Calculated properties

ullmannite-type IrBiSe was studied in GW (G0W0@r²SCAN), where its calculated band gap with spin-orbit coupling equals 0.85 eV.
Within r²SCAN with HSE06 band edges, antisite Nb on the Sn sublattice in foordite (Nb2SnO6) (remark: further charges may be stable) is found to have a zero phonon line (hole capture at charge +2) of 1.35 eV, a relaxation energy (hole capture at charge +2) of 0.66 eV, a mean phonon energy (hole capture at charge +2) of 85 meV, a classical barrier to nonradiative capture (hole capture at charge +2) of 0.18 eV, an emission peak if radiative (hole capture at charge +2) of 0.69 eV and an emission width at 300 K (hole capture at charge +2) of 0.58 eV.
Within HSE06, rhombohedral TbBr in R-3m, No. 166 (remark: 4f levels left out) is found to have a calculated band gap of 0.83 eV.
tetragonal Pd9VZr2 in P4/mmm, No. 123 was studied in r²SCAN + SOC, where its orbital moments (spins along c, V) equals -0.013 μB and its orbital moments (spins along a, V) equals -0.016 μB.
hexagonal VNb3S6 in P6_322, No. 182 was studied in r²SCAN + SOC, where its magnetic anisotropy constant equals -0.020 MJ/m³ and its magnetic anisotropy energy equals -0.022 meV per magnetic atom.
Ir-193 Mossbauer data on orthorhombic In4IrEu in Cmcm, No. 63 was studied in r2SCAN, where its quadrupole splitting (Ir) equals -1.29 mm/s, its field gradient Vzz (Ir) equals -7.33 ×10²¹ V/m² and its field gradient's asymmetry (Ir) equals 0.94.
Within HSE06 + SOC, CB electrons in orthorhombic Cr2MoSi6 in C222, No. 21 is found to have a highest power factor over relaxation time (with a coefficient of at least 100 microvolt per K, 300 K) of 9.5 ×10¹⁰ W/(m K² s).
Bi4Ge3O12 (110) (I-43d) grown on SrMg2N2 (10-11) (P-3m1) was studied in r²SCAN+rVV10 with HSE06 band edges (remark: this method missed its lab check), where its conduction offset (film less substrate) equals -0.48 eV.
Within r²SCAN + SOC, rhombohedral ZnV6 in R-3, No. 148 is found to have a magnetic anisotropy constant of -0.076 MJ/m³ and a magnetic anisotropy energy of -0.0074 meV per magnetic atom.
Within HSE06 + SOC, holes in CaBi2Se4 in R-3m is found to have a highest power factor over relaxation time (with a coefficient of at least 100 microvolt per K, 300 K) of 2.6 ×10¹⁰ W/(m K² s) and a highest power factor over relaxation time (with a coefficient of at least 100 microvolt per K, 900 K) of 11 ×10¹⁰ W/(m K² s).
Within r2SCAN, BaLa5 in P4/mmm is found to have a states at Fermi level of 0.92 per eV per atom, an unenhanced Sommerfeld coefficient of 13.08 mJ/(mol K²) and a density of 5.47 g/cm³.
Within r²SCAN + SOC, V2CoPt6 in Fmmm is found to have a magnetic anisotropy constant of 4.31 MJ/m³ and a magnetic anisotropy energy of 1.2 meV per magnetic atom.
Co on Ti's site in amorphous TiO2 was studied in HSE06 (remark: this method failed its lab check; a learned potential made the glass; the carrier often lies away from the defect), where its standard deviation over sites of the transition level above valence band (-2/-3) equals 0.09 eV.
Within r²SCAN + SOC, orthorhombic Ga3Mn in Pnma, No. 62 is found to have an orbital moments (spins along b, Mn) of 0.011 μB and an orbital moments (spins along c, Mn) of 0.010 μB.
trigonal HgBiRbI6 in P312, No. 149 was studied in r²SCAN+rVV10, where its field gradient Vzz (Hg) equals -1.12 ×10²¹ V/m², its field gradient's asymmetry (Hg) equals 0.00, its quadrupole coupling size (Hg) equals 10.5 MHz and its highest NQR line (Hg) equals 5.25 MHz.
monoclinic AuBa3As in C2/m, No. 12 was studied in r²SCAN+rVV10, where its quadrupole coupling size (As) equals 14.9 MHz and its highest NQR line (As) equals 7.87 MHz.
CB electrons in monoclinic Ta2FeS6 in Cm, No. 8 was studied in HSE06 + SOC, where its Seebeck coefficient at 300 K (doping 1e+18 per cm³) equals -682 μV/K, its Seebeck coefficient at 300 K (doping 1e+19 per cm³) equals -485 μV/K, its Seebeck coefficient at 300 K (doping 1e+20 per cm³) equals -300 μV/K and its Seebeck coefficient at 300 K (doping 1e+21 per cm³) equals -146 μV/K.
A vacant N site in amorphous AlNO (atomic ratio Al:N:O = 42.9:14.3:42.9) (average over sites, Fermi level at the valence band maximum, referenced to the N2 molecule) was studied in HSE06 (remark: this method failed its lab check in oxides; a learned potential made the glass), where its formation energy (charge +3) equals -4.98 eV.
Within r2SCAN, orthorhombic PdSrBa5 in Immm, No. 71 is found to have a field gradient Vzz (Sr) of -2.15 ×10²¹ V/m², a field gradient's asymmetry (Sr) of 0.67, a quadrupole coupling size (Sr) of 15.9 MHz, a highest NQR line (Sr) of 2.55 MHz, a field gradient Vzz (Pd) of -5.60 ×10²¹ V/m² and a field gradient's asymmetry (Pd) of 0.03.
Au-197 Mossbauer data on tetragonal InAuCu2S4 in I-42m, No. 121 was studied in r2SCAN, where its quadrupole splitting (Au) equals -0.27 mm/s, its field gradient Vzz (Au) equals -2.54 ×10²¹ V/m² and its field gradient's asymmetry (Au) equals 0.00.
Within HSE06, interstitial F in monoclinic BiCa2F in P2_1/c, No. 14 is found to have a transition level above valence band (+1/-1) of 0.46 eV and a transition level below conduction band (+1/-1) of 1.10 eV.
rhombohedral IrRhMg2O6 in R3, No. 146 was studied in r2SCAN, where its field gradient Vzz (Ir) equals 14.6 ×10²¹ V/m², its field gradient's asymmetry (Ir) equals 0.00, its quadrupole coupling size (Ir) equals 288 MHz and its highest NQR line (Ir) equals 144 MHz.
P on S's site next to interstitial H in 2H-MoS2 in P63/mmc was studied in HSE06, where its binding energy (positive if they attract) (P_S(-1) + H_i(+1) → P_S–H_i(0)) equals 1.74 eV.
Within r²SCAN+rVV10 with HSE06 band edges, Cr on As's site in As2SO6 in P21212 (in the growth that favours it most) is found to have a formation energy with Fermi level at valence band top (charge +2) of 0.93 eV.